First-principles data

[DFT (r2SCAN)] monoclinic In4Sc3Zr2 [C2/m]: d_NN(Sc–In) = 3.02 Å, d_NN(Zr–In) = 3.07 Å
[r2SCAN+U] Fr2Np(AsO4)2 [I41/amd]: d_NN(As–O) = 1.69 Å, d_NN(Np–O) = 2.35 Å, d_NN(Fr–O) = 3.03 Å
[DFT (r2SCAN)] triclinic AgCu4Pt [P-1]: d_NN(Cu–Cu) = 2.53 Å, d_NN(Pt–Cu) = 2.57 Å, d_NN(Cu–Ag) = 2.59 Å
[r2SCAN+rVV10] monoclinic IrNb2Se6 [C2/m]: d_NN(Nb–Se) = 2.47 Å, d_NN(Ir–Se) = 2.53 Å
[DFT (r2SCAN)] monoclinic La6Ru2Zn [C2/m]: d_NN(La–Ru) = 2.42 Å, d_NN(La–Zn) = 3.12 Å
[DFT (r2SCAN)] tetragonal Fe4HfNi15 [P4/mmm]: d_NN(Ni–Ni) = 2.47 Å, d_NN(Fe–Ni) = 2.48 Å, d_NN(Hf–Ni) = 2.52 Å
[DFT (r2SCAN)] monoclinic AuCsH4 [C2/c]: d_NN(Au–H) = 1.63 Å, d_NN(Cs–H) = 3.17 Å
[DFT (r2SCAN)] MgCu4Ge [F-43m]: d_NN(Cu–Cu) = 2.42 Å, d_NN(Cu–Ge) = 2.85 Å, d_NN(Mg–Cu) = 2.85 Å
[r2SCAN+rVV10] cubic In5Se8 [F-43m]: d_NN(In–Se) = 2.60 Å
[r2SCAN+rVV10] monoclinic BrI7Nb3 [Cm]: d_NN(Nb–Br) = 2.59 Å, d_NN(Nb–I) = 2.75 Å
[r2SCAN+U] MnReF6 [R-3]: d_NN(Re–F) = 1.96 Å, d_NN(Mn–F) = 2.11 Å
[DFT (r2SCAN)] monoclinic AgLuRaS3 [C2/m]: d_NN(Ag–S) = 2.60 Å, d_NN(Lu–S) = 2.71 Å, d_NN(Ra–S) = 3.11 Å
[r2SCAN+U] monoclinic Cr3O13P3Zn [P2_1/m]: d_NN(P–O) = 1.49 Å, d_NN(Cr–O) = 1.89 Å, d_NN(Zn–O) = 1.97 Å
[DFT (r2SCAN)] monoclinic Ir2Na2PtS6 [C2/m]: d_NN(Ir–S) = 2.38 Å, d_NN(Pt–S) = 2.40 Å, d_NN(Na–S) = 2.87 Å
[DFT (r2SCAN)] cubic Ir3K2O9 [I23]: d_NN(Ir–O) = 1.91 Å, d_NN(K–O) = 2.64 Å
[DFT (r2SCAN)] monoclinic InIrSr [C2/m]: d_NN(Ir–Ir) = 2.46 Å, d_NN(Ir–In) = 2.74 Å, d_NN(Sr–Ir) = 3.21 Å
[r2SCAN+rVV10] CH5MnO4P [Pnma]: d_NN(H–O) = 0.97 Å, d_NN(H–C) = 1.09 Å, d_NN(P–O) = 1.51 Å, d_NN(Mn–O) = 2.11 Å
[r2SCAN+rVV10] tetragonal Ba6HORb2Sb5 [I4/mcm]: d_NN(Ba–O) = 2.53 Å, d_NN(Ba–H) = 2.61 Å, d_NN(Sb–Sb) = 2.89 Å, d_NN(Rb–H) = 3.28 Å, d_NN(Ba–Sb) = 3.55 Å
[r2SCAN+rVV10] trigonal Ac2Cl2Sn [P-3m1]: d_NN(Ac–Cl) = 3.12 Å, d_NN(Ac–Sn) = 3.35 Å
[r2SCAN+rVV10] triclinic BiBr8InSn2 [P-1]: d_NN(Sn–Br) = 2.72 Å, d_NN(Bi–Br) = 2.86 Å, d_NN(In–Br) = 3.21 Å
[DFT (r2SCAN)] triclinic BaF8MgZn2 [P-1]: d_NN(Zn–F) = 1.92 Å, d_NN(Mg–F) = 1.97 Å, d_NN(Ba–F) = 2.57 Å
[DFT (r2SCAN)] cubic Ba4LaO12Pu3 [Im-3m]: d_NN(Pu–O) = 2.10 Å, d_NN(La–O) = 2.33 Å, d_NN(Ba–O) = 3.13 Å
[DFT (r2SCAN)] tetragonal La2O7Th2 [P-4m2]: d_NN(La–O) = 2.32 Å, d_NN(Th–O) = 2.38 Å
[DFT (r2SCAN)] Ca3Ni2Pd6Pt [R-3m]: d_NN(Ni–Pd) = 2.52 Å, d_NN(Pd–Pt) = 2.72 Å, d_NN(Ca–Ni) = 3.09 Å, d_NN(Ca–Pd) = 3.10 Å
[DFT (r2SCAN)] trigonal BeCoH6Rb2 [P-3m1]: d_NN(Co–H) = 1.62 Å, d_NN(Be–H) = 1.67 Å, d_NN(Rb–H) = 2.97 Å
[DFT (r2SCAN)] cubic InSSc3 [Pm-3m]: d_NN(Sc–S) = 2.40 Å, d_NN(Sc–In) = 3.40 Å
[r2SCAN+rVV10] monoclinic Na2PuSe6Zr2 [C2/m]: d_NN(Zr–Se) = 2.72 Å, d_NN(Pu–Se) = 2.89 Å, d_NN(Na–Se) = 2.92 Å
[r2SCAN+rVV10] tetragonal Bi8Rh3Y4 [P-4m2]: d_NN(Rh–Bi) = 2.66 Å, d_NN(Y–Rh) = 3.09 Å, d_NN(Bi–Bi) = 3.21 Å
[DFT (r2SCAN)] cubic InPtScZn [F-43m]: d_NN(Pt–In) = 2.84 Å, d_NN(Sc–Pt) = 2.84 Å, d_NN(Sc–Zn) = 2.84 Å
[r2SCAN+U] CuTiF6 [P-1]: d_NN(Ti–F) = 1.86 Å, d_NN(Cu–F) = 1.89 Å
[r2SCAN+rVV10] tetragonal IOTb [P4/nmm]: d_NN(Tb–O) = 2.25 Å, d_NN(Tb–I) = 3.36 Å
[DFT (r2SCAN)] monoclinic Na3NdS6Sm2 [C2/m]: d_NN(Sm–S) = 2.81 Å, d_NN(Nd–S) = 2.84 Å, d_NN(Na–S) = 2.93 Å